First-principles data

When the reaction O-H* + Ru(EtCp)2 → O-Ru(EtCp)* + EtCpH (Ru(EtCp)2 = bis(ethylcyclopentadienyl)ruthenium) at a full inhibitor layer of bis(dimethylamino)dimethylsilane (bound by SiMe2(NMe2)2 + H* → SiC4H12N* + C2H7N; 1.8 per nm²) on non-crystalline Al2O3 with 7.2 surface OH groups per square nanometer (1.11 nm² cell, gas at 10 Pa) is calculated with transition-state theory on ωB97M-V//r²SCAN+rVV10 (remark: not checked against measurements; one patch of a glass that a learned potential made; the slab has a lower form; with estimated vibrations), the Arrhenius activation energy of the reaction from the adsorbed state (250 °C) is 3.67 eV, the log10 of the rate constant of the reaction from the adsorbed state in s⁻¹ (250 °C) is -23.5, the log10 of the reverse rate constant in s⁻¹ (250 °C) is 9.5 and the log10 of the reaction probability per collision (250 °C) is -35.0.
When the reaction Ru(EtCp)2 → C14H17Ru* + H* (by C-H scission; Ru(EtCp)2 = bis(ethylcyclopentadienyl)ruthenium) at a full inhibitor layer of CF3COOH (bound by CF3COOH → C2O2F3* + ½ H2; 6.1 per nm²), less one molecule per cell, on bare Cu(111) (1.48 nm² cell, gas at 10 Pa) is calculated with transition-state theory on optB88-vdW//r²SCAN+rVV10 (remark: not checked against measurements; the adsorbed precursor is ionized, so this holds only at about one per cell; with estimated vibrations), the Arrhenius activation energy of the reaction from the adsorbed state (250 °C) is 1.48 eV and the log10 of the rate constant of the reaction from the adsorbed state in s⁻¹ (250 °C) is -0.4.
We ran transition-state theory on rev-vdW-DF2//r²SCAN+rVV10 on the reaction ZnEt2 → C4H9Zn* + H* (by C-H scission; ZnEt2 = diethylzinc) at a full inhibitor layer of (dimethylamino)trimethylsilane (bound by SiMe3(NMe2) → SiC5H14N* + ½ H2; 2.0 per nm²) on clean Mo(110) (1.54 nm² cell, gas at 10 Pa) (remark: not checked against measurements; an unconfirmed saddle; the inhibitors move aside, over an unknown barrier; with estimated vibrations) and found that its Arrhenius activation energy of the reaction from the adsorbed state (250 °C) is 0.39 eV, its log10 of the rate constant of the reaction from the adsorbed state in s⁻¹ (250 °C) is 9.4 and its log10 of the reaction probability per collision (250 °C) is -0.2.
We ran transition-state theory on ωB97M-V//r²SCAN+rVV10 on the reaction O-H* + HfCp2Me2 → O-Hf(C5H5)2Me* + CH4 (HfCp2Me2 = bis(cyclopentadienyl)dimethylhafnium) at a full inhibitor layer of (dimethylamino)trimethylsilane (bound by SiMe3(NMe2) + H* → SiC3H9* + C2H7N; 2.8 per nm²), less one molecule per cell, on non-crystalline SiO2 with 4.1 surface OH groups per square nanometer (1.45 nm² cell, gas at 10 Pa) (remark: not checked against measurements; one patch of a glass that a learned potential made; the slab has a lower form; with estimated vibrations) and found that its Arrhenius activation energy of the reaction from the adsorbed state (250 °C) is 1.04 eV, its log10 of the rate constant of the reaction from the adsorbed state in s⁻¹ (250 °C) is 1.5, its log10 of the reverse rate constant in s⁻¹ (250 °C) is -9.3, its log10 of the rate constant of desorption of the gaseous product in s⁻¹ (250 °C) is 13.0 and its log10 of the reaction probability per collision (250 °C) is -8.8.
We ran transition-state theory on optB88-vdW//r²SCAN+rVV10 on the reaction HfCl4 → HfCl3* + Cl* at a full inhibitor layer of butylphosphonic acid (bound by BuPO3H2 → PC4H10O3* + H*; 3.8 per nm²), less one molecule per cell, on bare C54 TiSi2(001) surface (1.57 nm² cell, gas at 10 Pa) (remark: not checked against measurements; an unconfirmed saddle; other bonds change too; the slab has a lower form; with estimated vibrations) and found that its Arrhenius activation energy of the reaction from the adsorbed state (250 °C) is 0.43 eV, its log10 of the rate constant of the reaction from the adsorbed state in s⁻¹ (250 °C) is 9.0, its log10 of the reverse rate constant in s⁻¹ (250 °C) is 12.3 and its log10 of the forward rate per site in s⁻¹, ignoring the reverse reaction (250 °C) is 4.1.
We ran transition-state theory on rev-vdW-DF2//r²SCAN+rVV10 on the reaction O-H* + MoO2Cl2 → O-MoO2Cl* + HCl at a full inhibitor layer of acetic acid (bound by AcOH + OH* → C2H3O2* + H2O; 3.9 per nm²), less one molecule per cell, on amorphous Ta2O5 with 4.7 OH per nm² (1.27 nm² cell, gas at 10 Pa) (remark: not checked against measurements; from a constrained structure, not a true saddle; one patch of a glass that a learned potential made; the slab has a lower form; with estimated vibrations) and found that its Arrhenius activation energy of the reaction from the adsorbed state (400 °C) is 1.28 eV, its log10 of the rate constant of the reaction from the adsorbed state in s⁻¹ (400 °C) is 3.6 and its log10 of the reaction probability per collision (400 °C) is -4.4.
We ran transition-state theory on r²SCAN+rVV10 on the reaction Ru(dmpd)2 → C14H21Ru* + H* (by C-H scission; Ru(dmpd)2 = bis(2,4-dimethylpentadienyl)ruthenium) at a full inhibitor layer of butanethiol (bound by BuSH → C4H9S* + ½ H2; 5.7 per nm²) on clean Ru(0001) (1.57 nm² cell, gas at 10 Pa) (remark: not checked against measurements; a surface atom is drawn up, over an unknown barrier; from a constrained structure, not a true saddle; with estimated vibrations) and found that its Arrhenius activation energy of the reaction from the adsorbed state (250 °C) is 5.95 eV, its log10 of the prefactor of the reaction from the adsorbed state in s⁻¹ (250 °C) is 12.3, its log10 of the rate constant of the reaction from the adsorbed state in s⁻¹ (250 °C) is -45.0 and its log10 of the reaction probability per collision (250 °C) is -59.7.
We ran transition-state theory on optB88-vdW//r²SCAN+rVV10 on the reaction O-H* + Ru(EtCp)2 → O-Ru(EtCp)* + EtCpH (Ru(EtCp)2 = bis(ethylcyclopentadienyl)ruthenium) at a full inhibitor layer of bis(dimethylamino)dimethylsilane (bound by SiMe2(NMe2)2 + H* → SiC4H12N* + C2H7N; 2.0 per nm²), less one molecule per cell, on β-Si3N4(0001) with 6.0 OH/nm² and 6.0 NH/nm² (1.50 nm² cell, gas at 10 Pa) (remark: not checked against measurements; from a constrained structure, not a true saddle; the slab has a lower form; with estimated vibrations) and found that its Arrhenius activation energy of the reaction from the adsorbed state (250 °C) is 1.30 eV, its log10 of the rate constant of the reaction from the adsorbed state in s⁻¹ (250 °C) is 0.6 and its log10 of the reaction probability per collision (250 °C) is -12.6.
When the reaction benzotriazole → C6H5N3* (with its ring open) on clean (100) surface of TiN (1.16 nm² cell, gas at 10 Pa) is calculated with transition-state theory on r²SCAN+rVV10 (remark: this method missed its lab check on sticking probabilities), the Arrhenius activation energy of the reaction from the adsorbed state (250 °C) is 0.24 eV, the log10 of the prefactor of the reaction from the adsorbed state in s⁻¹ (250 °C) is 13.2, the log10 of the rate constant of the reaction from the adsorbed state in s⁻¹ (250 °C) is 10.9, the log10 of the reverse rate constant in s⁻¹ (250 °C) is 5.3 and the log10 of the forward rate per site in s⁻¹, ignoring the reverse reaction (250 °C) is 4.3.
We ran transition-state theory on rev-vdW-DF2//r²SCAN+rVV10 on the reaction H2 → H* + H* (opening one of the surface's Si-Si bonds) on Si(100)-(2×1), with one H on each dimer atom (1.18 nm² cell, gas at 10 Pa) (remark: r2SCAN+rVV10 missed its lab check on barriers) and found that its Arrhenius activation energy of the reaction from the adsorbed state (250 °C) is 2.42 eV, its log10 of the rate constant of the reaction from the adsorbed state in s⁻¹ (250 °C) is -12.7, its log10 of the reverse rate constant in s⁻¹ (250 °C) is -11.3 and its log10 of the reaction probability per collision (250 °C) is -25.5.
We ran transition-state theory on rev-vdW-DF2//r²SCAN+rVV10 on the reaction Ru(tmm)(CO)3 → C7H5O3Ru* + H* (by C-H scission; Ru(tmm)(CO)3 = tricarbonyl(trimethylenemethane)ruthenium) on clean Pt(111) (1.07 nm² cell, gas at 10 Pa) (remark: this method missed its lab check on sticking probabilities; its electronic state is in doubt; the adsorbed molecule has a nearly broken bond; with estimated vibrations) and found that its Arrhenius activation energy of the reaction from the adsorbed state (250 °C) is 0.91 eV and its log10 of the rate constant of the reaction from the adsorbed state in s⁻¹ (250 °C) is 4.7.
When the reaction [C5H9O2]* + HfCp(NMe2)3 → NMe2* + [C5H9O2]Hf(C5H5)(NMe2)2* (HfCp(NMe2)3 = (cyclopentadienyl)tris(dimethylamido)hafnium) at a full inhibitor layer of pivalic acid (bound by tBuCOOH + OH* → C5H9O2* + H2O; 3.3 per nm²), less one molecule per cell, on non-crystalline HfO2 with 6.7 surface OH groups per square nanometer (1.19 nm² cell, gas at 10 Pa) is calculated with transition-state theory on rev-vdW-DF2//r²SCAN+rVV10 (remark: not checked against measurements; an unconfirmed saddle; one patch of a glass that a learned potential made; with estimated vibrations), the Arrhenius activation energy of the reaction from the adsorbed state (250 °C) is 2.06 eV, the log10 of the rate constant of the reaction from the adsorbed state in s⁻¹ (250 °C) is -10.4 and the log10 of the reaction probability per collision (250 °C) is -22.0.
When the reaction Ru(tmm)(CO)3 → Ru(tmm)(CO)2* + CO (Ru(tmm)(CO)3 = tricarbonyl(trimethylenemethane)ruthenium) on amorphous Si2N2O with 1.7 NH2, 3.4 OH and 3.4 NH per nm² (1.18 nm² cell, gas at 10 Pa) is calculated with transition-state theory on ωB97M-V//r²SCAN+rVV10 (remark: r2SCAN+rVV10 missed its lab check on sticking probabilities; its edge-sharing tetrahedra may be unusually reactive; one patch of a glass that a learned potential made; the slab has a lower form; with estimated vibrations), the Arrhenius activation energy of the reaction from the adsorbed state (250 °C) is 1.64 eV, the log10 of the rate constant of the reaction from the adsorbed state in s⁻¹ (250 °C) is -2.4, the log10 of the reverse rate constant in s⁻¹ (250 °C) is 7.3 and the log10 of the reaction probability per collision (250 °C) is -13.2.
When the reaction [C5H4N]* + HfCp2Me2 → Me* + [C5H4N]Hf(C5H5)2Me* (HfCp2Me2 = bis(cyclopentadienyl)dimethylhafnium) at a full inhibitor layer of pyridine (bound by pyridine → C5H4N* + ½ H2; 4.7 per nm²), less one molecule per cell, on clean W(110) (1.48 nm² cell, gas at 10 Pa) is calculated with transition-state theory on optB88-vdW//r²SCAN+rVV10 (remark: not checked against measurements; from a constrained structure, not a true saddle; with estimated vibrations), the Arrhenius activation energy of the reaction from the adsorbed state (250 °C) is 2.06 eV, the log10 of the rate constant of the reaction from the adsorbed state in s⁻¹ (250 °C) is -9.8, the log10 of the reverse rate constant in s⁻¹ (250 °C) is 2.7 and the log10 of the forward rate per site in s⁻¹, ignoring the reverse reaction (250 °C) is -13.9.
When the reaction O-H* + Ru(EtCp)2 → O-Ru(EtCp)* + EtCpH (Ru(EtCp)2 = bis(ethylcyclopentadienyl)ruthenium) at a full inhibitor layer of acetylacetone (enol) (bound by Hacac + OH* → C5H7O2* + H2O; 2.0 per nm²), less one molecule per cell, on non-crystalline TiO2 with 4.1 surface OH groups per square nanometer (1.46 nm² cell, gas at 10 Pa) is calculated with transition-state theory on rev-vdW-DF2//r²SCAN+rVV10 (remark: not checked against measurements; one patch of a glass that a learned potential made; with estimated vibrations), the Arrhenius activation energy of the reaction from the adsorbed state (250 °C) is 2.32 eV, the log10 of the rate constant of the reaction from the adsorbed state in s⁻¹ (250 °C) is -9.6, the log10 of the reverse rate constant in s⁻¹ (250 °C) is 1.7, the Arrhenius activation energy of desorption of the gaseous product (250 °C) is 0.89 eV, the log10 of the rate constant of desorption of the gaseous product in s⁻¹ (250 °C) is 9.7 and the log10 of the reaction probability per collision (250 °C) is -20.7.
We ran transition-state theory on rev-vdW-DF2//r²SCAN+rVV10 on the reaction CoCp2 → Co(C5H5)* + C5H5* (CoCp2 = bis(cyclopentadienyl)cobalt) at a full inhibitor layer of aniline (bound by aniline → C6H6N* + ½ H2; 2.0 per nm²), less one molecule per cell, on clean Co(0001) (1.47 nm² cell, gas at 10 Pa) (remark: not checked against measurements; from a constrained structure, not a true saddle; with estimated vibrations) and found that its Arrhenius activation energy of the reaction from the adsorbed state (250 °C) is 0.62 eV, its log10 of the rate constant of the reaction from the adsorbed state in s⁻¹ (250 °C) is 5.2, its log10 of the reverse rate constant in s⁻¹ (250 °C) is -3.6 and its log10 of the reaction probability per collision (250 °C) is -2.4.
We ran transition-state theory on r²SCAN+rVV10 on the reaction O-H* + MoO2Cl2 → O-MoO2Cl* + HCl at a full inhibitor layer of bis(dimethylamino)dimethylsilane (bound by SiMe2(NMe2)2 + H* → SiC4H12N* + C2H7N; 2.3 per nm²) on hydroxylated m-ZrO2(-111) with 4.5 bridging OH/nm² (1.33 nm² cell, gas at 10 Pa) (remark: not checked against measurements; an unconfirmed saddle; the reference layer relaxed to a lower form; with estimated vibrations) and found that its Arrhenius activation energy of the reaction from the adsorbed state (400 °C) is 1.74 eV, its log10 of the prefactor of the reaction from the adsorbed state in s⁻¹ (400 °C) is 11.0, its log10 of the rate constant of the reaction from the adsorbed state in s⁻¹ (400 °C) is -2.1 and its log10 of the reaction probability per collision (400 °C) is -16.9.
When the reaction Ru(tmm)(CO)3 → Ru(tmm)(CO)2* + CO (Ru(tmm)(CO)3 = tricarbonyl(trimethylenemethane)ruthenium) at a full inhibitor layer of acetic acid (bound by AcOH + OH* → C2H3O2* + H2O; 3.8 per nm²), less one molecule per cell, on disordered RuO2/Ru(0001) with 3.8 OH nm⁻², a stand-in for ruthenium's native oxide (1.57 nm² cell, gas at 10 Pa) is calculated with transition-state theory on r²SCAN+rVV10 (remark: not checked against measurements; from a constrained structure, not a true saddle; one patch of a glass that a learned potential made; the reference layer relaxed to a lower form; the true top may be higher; with estimated vibrations), the Arrhenius activation energy of the reaction from the adsorbed state (250 °C) is 1.25 eV, the log10 of the prefactor of the reaction from the adsorbed state in s⁻¹ (250 °C) is 12.4, the log10 of the rate constant of the reaction from the adsorbed state in s⁻¹ (250 °C) is 0.4 and the log10 of the reaction probability per collision (250 °C) is -10.5.